LaIr5 [P6/mmm] (in the unit cell of LaNi5) was studied in PBE, where its density of states within about 0.2 eV of the Fermi level equals 0.997 states/eV per atom. Fe3NiB2 [Fmm2] (-2% strain applied along the [001] axis) was studied in PBEsol, where its lattice constant a equals 4.200 Å, its lattice constant b equals 7.068 Å, its lattice constant c equals 6.951 Å, its density equals 7.978 g/cm³, its mean distance to the nearest neighbour equals 2.117 Å and its shortest distance from Fe to its first shell of neighbours equals 2.118 Å. An ultrathin sheet of Hf2PtS5Se was studied in PBEsol (remark: doubtful), where its electron affinity equals 4.91 eV. ThRu2Pb2 [I4/mmm] was studied in PET-OMat-S (machine-learned potential) (remark: without LO-TO splitting), where its highest zone-center phonon equals 218 cm-1. CdHgSSe [R3m] (uniaxial strain ∥ [0001]: +2.4%, transverse dimensions constant) was studied in HSEsol, where its theoretical smallest direct gap equals 0.603 eV. Cu2In2Se3S [C2] was studied in PBE, where its formation energy equals -0.45 eV/atom. Within PBEsol, K4CdP2 [R-3m] is found to have a lowest optical phonon at the zone centre (negative if imaginary) of 52.14 cm⁻¹. Within PBEsol, Co7Cu3 [Amm2] (-1% strain applied along the [010] axis) is found to have a longest distance from Co to its first shell of neighbours of 2.563 Å and a mean transverse strain of 0.295 %.